DFT results

r2SCAN+rVV10 predicts that the reaction [C6H6N]* + MoO2Cl2 → Cl* + [C6H6N]MoO2Cl* at a full inhibitor layer of aniline (bound by aniline → C6H6N* + ½ H2; 4.0 per nm²) on (0001)-oriented Ru with a (2×2) superstructure of hcp-bound O (one O per four surface Ru atoms) (1.76 nm² surface unit cell) (remark: not checked against measurements) has an energy change of reaction from isolated reactants to adsorbed products of 0.54 eV.

HSE06-D3(BJ)//r2SCAN+rVV10 gives the reaction O-H* + HfCpCl3 → O-Hf(C5H5)Cl2* + HCl (HfCpCl3 = trichloro(cyclopentadienyl)hafnium) at a full inhibitor layer of bis(dimethylamino)dimethylsilane (bound by SiMe2(NMe2)2 + H* → SiC4H12N* + C2H7N; 1.7 per nm²) on OH-terminated amorphous HfO2 (6.7 OH nm⁻²) (1.19 nm² surface unit cell) (remark: not checked against measurements; from a constrained structure, not a true saddle; one patch of a glass that a learned potential made; the top may be a constrained point on the way into the layer) an energy of the transition state with respect to the separated reactants of -0.47 eV and an increase in TS energy caused by the inhibitor, relative to the uninhibited surface, each at its best site of 0.94 eV.

optB88-vdW//r2SCAN+rVV10 predicts that the reaction O-H* + HfCl4 → O-HfCl3* + HCl at a full inhibitor layer of (dimethylamino)trimethylsilane (bound by SiMe3(NMe2) + H* → SiC3H9* + C2H7N; 2.8 per nm²), less one molecule per cell, on (0001) facet of wurtzite-type ZnO bearing 5.6 bridging hydroxyl (OH) groups per square nanometer (1.44 nm² surface unit cell) (remark: not checked against measurements; from a constrained structure, not a true saddle; the polar slab has an unscreened field; the products lie above the transition state) has an energy of the transition state with respect to the separated reactants of -2.65 eV and an increase in TS energy caused by the inhibitor, relative to the uninhibited surface, each at its best site of -0.04 eV.

transition-state theory on r2SCAN+rVV10 (no better than guessing on published processes) gives the initial uptake of bis(cyclopentadienyl)ruthenium with no inhibitor on bare Ru(0001) against amorphous SiO2 having 4.1 F·nm⁻² (partial pressure of the precursor: 10 Pa) (remark: this method missed its lab check on sticking probabilities; first steps on ideal surfaces, not a film's selectivity; one patch of a glass that a learned potential made; the limits are for a further step that takes 1 s or no time; the slab has a lower form; this approach missed its lab check on selectivity; uptake on Ru(0001) may be too high) a lower-bound estimate of lg[R(Ru(0001))/R(fluorinated SiO2)], T = 150 °C of 37.9, a lower-bound estimate of lg[R(Ru(0001))/R(fluorinated SiO2)], T = 250 °C of 31.3, a lower-bound estimate of lg[R(Ru(0001))/R(fluorinated SiO2)], T = 350 °C of 26.9, an upper limit of log10[r(Ru(0001))/r(F-terminated SiO2)] at 150 °C of 48.8, an upper limit of log10[r(Ru(0001))/r(F-terminated SiO2)] at 250 °C of 42.6 and an upper limit of log10[r(Ru(0001))/r(F-terminated SiO2)] at 350 °C of 38.3.

r2SCAN+rVV10 gives the reaction Ru(cymene)(chd·H)* + H2 → RuH(cymene)(chd·H)* + H* (with that H on an atom that held the fragment) on amorphous Si3N4 with 4.3 NH2 and 4.3 NH per nm², carrying the product of N-H* + Ru(cymene)(chd) → N-Ru(cymene)(chd·H)* (1.16 nm² surface unit cell) (remark: not checked against measurements; a lower path may exist; its edge-sharing tetrahedra may be unusually reactive; one patch of a glass that a learned potential made; the reference surface relaxed to a lower form; the slab has a lower form; the surface rearranged as it relaxed) an activation barrier from the adsorbed state of 1.01 eV and an energy of the transition state with respect to the separated reactants of 0.90 eV.

r2SCAN+rVV10 gives the reaction Ge-H* + MoO2Cl2 → Ge-(MoO2Cl2·H)* on H/Si0.5Ge0.5(100)-(2×1) (two H per dimer, one on each atom) (1.22 nm² surface unit cell) (remark: this method missed its lab check on barriers; one random arrangement of the alloy) an activation barrier from the adsorbed state of 0.98 eV and an energy of the transition state with respect to the separated reactants of 0.51 eV.

transition-state theory on optB88-vdW//r2SCAN+rVV10 gives the reaction [C4H9S]* + HfCl4 → Cl* + [C4H9S]HfCl3 at a full inhibitor layer of butanethiol (bound by BuSH + NH2* → C4H9S* + NH3; 3.4 per nm²), less one molecule per cell, on silicon (100)-(2×1) surface in which every dimer carries one NH2 group and one hydrogen atom (NH2 always on the same side of the row) (lateral cell area 1.18 nm², under 10 Pa of gas) (remark: not checked against measurements; the separated products may be too high; with estimated vibrations) an activation energy from the local Arrhenius slope for gaseous product desorption at 250 °C of 1.56 eV and a log10(k_des/s⁻¹) of the gaseous product at 250 °C of 5.6.

transition-state theory on r2SCAN+rVV10 gives the reaction [C8H17S]* + Ru(tmm)(CO)3 → [C8H17S]Ru(tmm)(CO)2* + CO (Ru(tmm)(CO)3 = tricarbonyl(trimethylenemethane)ruthenium) at a full inhibitor layer of 1-octanethiol (bound by OctSH → C8H17S* + ½ H2; 6.1 per nm²) on bare Cu(111) (1.48 nm² cell, gas at 10 Pa) (remark: not checked against measurements; from a constrained structure, not a true saddle; the final products' energy is unknown; with estimated vibrations) a log₁₀ of the net reaction rate per surface site (s⁻¹) at 150 °C, side reactions ignored of -109.5, a log₁₀ of the net reaction rate per surface site (s⁻¹) at 250 °C, side reactions ignored of -88.8 and a log₁₀ of the net reaction rate per surface site (s⁻¹) at 350 °C, side reactions ignored of -74.7.

optB88-vdW//r2SCAN+rVV10 gives tris(methylcyclopentadienyl)yttrium adsorbed on a full inhibitor layer of aniline (bound by aniline → C6H6N* + ½ H2; 2.7 per nm²), less one molecule per cell, on clean W(110) (1.48 nm² surface unit cell) (remark: not checked against measurements) a molecular ΔE_ads (negative for binding) of -1.40 eV.

transition-state theory on optB88-vdW//r2SCAN+rVV10 predicts that bis(ethylcyclopentadienyl)ruthenium adsorbed on a full inhibitor layer of ethanol (bound by EtOH + OH* → C2H5O* + H2O; 3.4 per nm²), less one molecule per cell, on native oxide of molybdenum, modeled as amorphous MoO3 with 4.1 OH per nm² (lateral cell area 1.46 nm², under 10 Pa of gas) (remark: not checked against measurements; one patch of a glass that a learned potential made; the adsorbed precursor is ionized, so this holds only at about one per cell; with estimated vibrations) has a log10 θ_eq of the intact molecule at 250 °C, neglecting reactions of -2.3.

r2SCAN+rVV10 predicts that the reaction Ru(tmm)(CO)3 → C7H5O3Ru* + H* (by C-H scission; Ru(tmm)(CO)3 = tricarbonyl(trimethylenemethane)ruthenium) at a full inhibitor layer of aniline (bound by aniline → aniline*; 1.3 per nm²), less one molecule per cell, on clean Ir(111) (1.59 nm² surface unit cell) has a transition-state Bader charge of the reacting Ir atom of 0.06 e, a transition-state Bader charge of the reacting C atom of -0.24 e and a transition-state Bader charge of the reacting H atom of 0.02 e.

transition-state theory on rev-vdW-DF2//r2SCAN+rVV10 gives the reaction MoCl5 → MoCl4* + Cl* at a full inhibitor layer of isopropanol (bound by iPrOH → C3H7O* + ½ H2; 5.0 per nm²) on bare TiN(100) (1.78 nm² cell, gas at 10 Pa) (remark: not checked against measurements; each molecule is taken to wait as the bound ion; from a constrained structure, not a true saddle; the adsorbed precursor is ionized, so this holds only at about one per cell; with estimated vibrations) an Arrhenius activation energy for reaction from the adsorbed state (400 °C) of 0.49 eV, a decadic logarithm of the rate coefficient in s⁻¹ for reaction out of the adsorbed state at 400 °C of 7.1 and a log10 of forward reaction events per site per second at 400 °C, disregarding the reverse reaction of 4.1.

optB88-vdW//r2SCAN+rVV10 predicts that the reaction O-[C6H12BO2]* + MoO2Cl2 → O-MoOCl2(O[C6H12BO2])* at a full inhibitor layer of pinacolborane (bound by HBpin + H* → BC6H12O2* + H2; 2.7 per nm²), less one molecule per cell, on OH-terminated amorphous Al2O3 (7.2 OH nm⁻²) (1.11 nm² surface unit cell) (remark: not checked against measurements; one patch of a glass that a learned potential made; the slab has a lower form) has an energy of the transition state with respect to the separated reactants of 0.60 eV, an activation barrier from the adsorbed state of 2.00 eV and an energy change of reaction from isolated reactants to adsorbed products of -0.32 eV.

transition-state theory on optB88-vdW//r2SCAN+rVV10 predicts that the reaction N-H* + Ru(EtCp)2 → N-Ru(EtCp)* + EtCpH (Ru(EtCp)2 = bis(ethylcyclopentadienyl)ruthenium) at a full inhibitor layer of (dimethylamino)trimethylsilane (bound by SiMe3(NMe2) + H* → SiC3H9* + C2H7N; 2.5 per nm²) on amorphous Si2N2O with 1.7 NH2, 3.4 OH and 3.4 NH per nm² (1.18 nm² cell, gas at 10 Pa) (remark: not checked against measurements; a higher saddle may lie on the way; from a constrained structure, not a true saddle; its edge-sharing tetrahedra may be unusually reactive; one patch of a glass that a learned potential made; the slab has a lower form; with estimated vibrations) has an Arrhenius activation energy for reaction from the adsorbed state (250 °C) of 3.38 eV, a decadic logarithm of the rate coefficient in s⁻¹ for reaction out of the adsorbed state at 250 °C of -19.7, a decadic logarithm of the reverse reaction rate constant, k in s⁻¹, at 250 °C of 8.8 and a log10 of the reactive sticking probability at 250 °C of -30.6.

transition-state theory on r2SCAN+rVV10 predicts that tetrakis(dimethylamido)hafnium adsorbed on a full inhibitor layer of butanal (bound by butanal → C4H7O* + ½ H2; 5.4 per nm²) on clean Pt(111) (lateral cell area 1.67 nm², under 10 Pa of gas) (remark: not checked against measurements; the reference layer relaxed to a lower form; with estimated vibrations) has a log10 θ_eq of the intact molecule at 250 °C, neglecting reactions of -10.0.

rev-vdW-DF2//r2SCAN+rVV10 gives the reaction [C6H5N]H* + MoO2Cl2 → [C6H5N]MoO2Cl* + HCl at a full inhibitor layer of aniline (bound by aniline → C6H6N* + ½ H2; 3.9 per nm²) on bare cubic TaN(100), distorted (1.54 nm² cell) (remark: not checked against measurements; its electronic state is in doubt; the ideal slab's distortion is peculiar to this cell) an energy change of reaction from isolated reactants to adsorbed products of -0.28 eV and a reaction energy from the separated reactants to the separated products of -0.15 eV.

RPBE//r2SCAN+rVV10 predicts that the reaction C4H12NSi* + H2O → C4H13NSi + OH* at a full inhibitor layer of bis(dimethylamino)dimethylsilane (bound by SiMe2(NMe2)2 → SiC4H12N* + C2H6N*; 1.3 per nm²) on pristine C54-TiSi2(001) (1.57 nm² surface unit cell) (remark: r2SCAN+rVV10 missed its lab check on layers' densities and losses; the slab has a lower form) has an activation barrier from the adsorbed state of 0.46 eV, an energy of the transition state with respect to the separated reactants of 0.37 eV, an energy change of reaction from isolated reactants to adsorbed products of -0.71 eV, a reaction energy from the separated reactants to the separated products of -1.23 eV and an energy of desorption of the volatile product of -0.51 eV.

rev-vdW-DF2//r2SCAN+rVV10 predicts that the reaction O-H* + Ru(tmm)(CO)3 → O-Ru(CO)3(tmm·H)* (Ru(tmm)(CO)3 = tricarbonyl(trimethylenemethane)ruthenium) at a full inhibitor layer of acetylacetone (enol) (bound by Hacac + OH* → C5H7O2* + H2O; 2.5 per nm²), less one molecule per cell, on disordered RuO2 layer on Ru(0001), with 3.8 OH per nm² (a model of ruthenium's native oxide) (1.57 nm² cell) (remark: not checked against measurements; its electronic state is in doubt; one patch of a glass that a learned potential made) has an energy change of reaction from isolated reactants to adsorbed products of -0.42 eV.

transition-state theory on rev-vdW-DF2//r2SCAN+rVV10 predicts that (cyclopentadienyl)indium adsorbed on a full inhibitor layer of aniline (bound by aniline → C6H6N* + ½ H2; 2.6 per nm²), less one molecule per cell, on bare Mo(110) (1.54 nm² cell) (remark: not checked against measurements; with estimated vibrations) has an Arrhenius activation energy of molecular desorption at 250 °C of 1.71 eV, a log10 of the first-order rate constant for molecular desorption in s⁻¹ at 150 °C of -2.9, a log10 of the first-order rate constant for molecular desorption in s⁻¹ at 250 °C of 1.0 and a log10 of the first-order rate constant for molecular desorption in s⁻¹ at 350 °C of 3.6.

transition-state theory on rev-vdW-DF2//r2SCAN+rVV10 predicts that the reaction MoCl5 → MoCl4* + Cl* at a full inhibitor layer of aniline (bound by aniline → C6H6N* + ½ H2; 2.4 per nm²) on clean Ta(110) (lateral cell area 1.23 nm², under 10 Pa of gas) (remark: not checked against measurements; a product has no bond to the surface, and might desorb; the adsorbed precursor is ionized, so this holds only at about one per cell; the product can fall back, so it assumes a further step that takes 1 s; with estimated vibrations) has a log₁₀ of the net reaction rate per surface site (s⁻¹) at 250 °C, side reactions ignored of 2.6, a log₁₀ of the net reaction rate per surface site (s⁻¹) at 400 °C, side reactions ignored of -1.4 and a log₁₀ of the net reaction rate per surface site (s⁻¹) at 550 °C, side reactions ignored of -3.9.

r2SCAN+rVV10 gives MoCl5 adsorbed on hydroxylated rutile SnO2(110), with 4.7 terminal OH and 4.7 bridging OH per nm² (1.29 nm² cell) (remark: includes a surface proton's move; sensitive to the slab's thickness) a change in the cell's dipole moment on adsorption (positive if its positive end points outward) of -0.99 e Å, a zero-point vibrational energy correction to E_ads of 0.00 eV and a harmonic ΔS of adsorption at 250 °C and 1 bar of -192 J/(mol K).

optB88-vdW//r2SCAN+rVV10 gives the reaction [C4H9S]* + MoCl5 → Cl* + [C4H9S]MoCl4 at a full inhibitor layer of butanethiol (bound by BuSH → C4H9S* + ½ H2; 7.0 per nm²), less one molecule per cell, on bare Rh(111) (0.99 nm² cell) (remark: not checked against measurements; a higher saddle may lie on the way; a lower path may exist; from a constrained structure, not a true saddle; its electronic state is in doubt; r2SCAN+rVV10's magnetism here may be an artefact; the adsorbed precursor is ionized, so this holds only at about one per cell; the reference layer relaxed to a lower form; the true top may be higher) an activation barrier from the adsorbed state of 3.93 eV.

transition-state theory on optB88-vdW//r2SCAN+rVV10 gives the reaction [C2H5O]* + MoCl5 → Cl* + [C2H5O]MoCl4 at a full inhibitor layer of ethanol (bound by EtOH + OH* → C2H5O* + H2O; 3.4 per nm²), less one molecule per cell, on OH-terminated a-WO3 (4.1 OH/nm²) as a model for tungsten native oxide (lateral cell area 1.46 nm², under 10 Pa of gas) (remark: not checked against measurements; a higher saddle may lie on the way; a lower path may exist; an unconfirmed saddle; one patch of a glass that a learned potential made; with estimated vibrations) a decadic logarithm of the rate coefficient in s⁻¹ for reaction out of the adsorbed state at 400 °C of -0.2.

rev-vdW-DF2//r2SCAN+rVV10 gives the reaction O-H* + Ru(tmm)(CO)3 → O-Ru(CO)3(tmm·H)* (Ru(tmm)(CO)3 = tricarbonyl(trimethylenemethane)ruthenium) at a full inhibitor layer of butylphosphonic acid (bound by BuPO3H2 → PC4H10O3* + H*; 2.8 per nm²) on w-CoO(0001) with a bridging OH density of 5.7 × 10¹⁴ cm⁻² (Co native oxide model) (1.40 nm² surface unit cell) (remark: not checked against measurements; a product has no bond to the surface, and might desorb; a surface atom is drawn up, over an unknown barrier; other bonds change too; this method nearly closes the oxide's gap) an energy change of reaction from isolated reactants to adsorbed products of -0.36 eV.